- Ta₅W₄Co (space group P4/mmm, tetragonal): GGA-PBEsol atomic volume 16.0 Å^3/atom
- Sc₅Ir₄In (space group P4/mmm, tetragonal): GGA-PBEsol (remark: without LO-TO splitting) top zone-centre optical mode 333 cm^-1
- vanadium aluminium carbide MAX phase, Sb on the Al site (Sb_Al), 1 out of 8: r²SCAN unit-cell edge length a 2.909 Å, cell parameter along the c axis 13.07 Å, doped-site bond distance d_avg, averaged over the 12 nearest neighbours 2.829 Å, change in average atomic volume 1.474 %
- Al3NP2 (space group Imm2), C substituting for N, 1 in 9: HSE06 calculated max. energy gap near EF 0.904 eV, calculated highest occupied to lowest unoccupied eigenvalue gap 0.000 eV
- Ba₂Mg₆In (space group C2/m, monoclinic), (100) surface, film thickness 5.3 Å: HISS N(E) within ~0.2 eV of EF 0.706 states/eV per atom
- CaRhGa3 (space group I4mm), (100) surface, 6.3 Å film: GGA-PBEsol work function Φ 3.90 eV
- Sc₄Co₂Au, (0001) thin film, thickness: approx. 14 Å, indexing: ordered cell: MS1 work function Φ 2.66 eV
- La3AgSnS7 (space group P63): r2SCAN+D3(BJ) calculated max. energy gap near EF 2.400 eV, calculated highest occupied to lowest unoccupied eigenvalue gap 2.400 eV
- Sc₂PdCuAl₄ (space group Amm2, orthorhombic), Zr on the Sc site (Zr_Sc) (next to 10 Al and 3 Cu), 1 out of 8: LDA N(E) within ~0.4 eV of EF 0.394 states/eV per atom
- In₆NAs₅ (space group Cm, monoclinic), Sn on the As site (Sn_As) (site 2 of 3), 1 out of 15: GGA-PBEsol unit-cell edge length a 7.176 Å, b-axis lattice constant 12.59 Å, cell parameter along the c axis 7.244 Å, doped-site bond distance d_avg, averaged over the 4 nearest neighbours 2.752 Å, change in average atomic volume 1.246 %
- CaMg₂AsSb (space group P3m1, trigonal), neutral missing Sb atom (V_Sb), supercell of 45 atoms: rMS-RPBEl calculated max. energy gap near EF 1.310 eV, calculated highest occupied to lowest unoccupied eigenvalue gap 0.000 eV
- Sr₆ZnIn (space group C2/m, monoclinic): GGA-PBEsol (remark: doubtful: the average over energy may be far from the value at the Fermi level itself, and can even change the other way) N(E) within ~0.4 eV of EF 0.957 states/eV per atom
- Zr₅Pt (space group Cmmm, orthorhombic): PET-OMat-S (machine-learned potential) bulk modulus B0 97 GPa
- Sr₂PAt (space group R-3m, rhombohedral), Si on the P site (Si_P), 1 out of 7: r²SCAN substitution energy 3.15 eV
- HfZrS4 (space group C2/m), sheet, 2 layers: optPBE-vdW EA 5.41 eV
- MoRh (space group P4/mmm, tetragonal), (110) surface, film thickness 9.6 Å: GGA-PBEsol work function Φ 4.58 eV
- RbWCl₆ (space group R-3m, rhombohedral), Mn on the W site (Mn_W), 1 out of 4: r2SCAN+rVV10 (remark: doubtful: the cells may be in different spin or electronic states, so their differences needn't come from the stated change) N(E) within ~0.4 eV of EF 0.239 states/eV per atom
- PtPd₂Ag₃ (space group P-3m1, trigonal), neutral Ag-on-Pt antisite (Ag_Pt), supercell of 36 atoms: optB86b-vdW N(E) within ~0.4 eV of EF 0.625 states/eV per atom
- Sc4TiAl3 (space group P4/mmm), neutral Sc vacancy, 32-atom cell: HSEsol N(E) within ~0.4 eV of EF 0.437 states/eV per atom, DOS spin polarization near EF -2.88 %, total magnetic moment per cell 12.6 μ_B, largest on-site spin moment 1.953 μ_B
- MAX-phase niobium gallium carbide: revTPSS N(E) within ~0.4 eV of EF 0.398 states/eV per atom
- HgCr2Se4 (space group Fd-3m), neutral Se-on-Hg antisite, 28-atom cell: r²SCAN average outward relaxation of the first-neighbor shell around the defect 0.031 Å, maximum host-atom displacement Δr_max 0.074 Å
- VW₂GeSi₅ (space group Fmm2, orthorhombic), (010) surface, film thickness 20.4 Å: SG4 work function Φ 4.30 eV
- ScNbPd₁₄ (space group P4/mmm, tetragonal), Li on the Pd site (Li_Pd) (site 2 of 5), 1 out of 28: r2SCAN+SOC (remark: doubtful: it includes the strain energy of another functional's geometry) substitution energy -1.09 eV
- MgPt₂In (space group I4/mmm, tetragonal): PET-OMat-S (machine-learned potential) elastic stiffness c44 67.90 GPa, Poisson's ratio (Hill) 0.330, longitudinal wave velocity of the polycrystalline aggregate 3.966 km s⁻¹, transverse elastic wave velocity in the polycrystal 1.999 km s⁻¹, elastic Debye temperature θD 259.7 K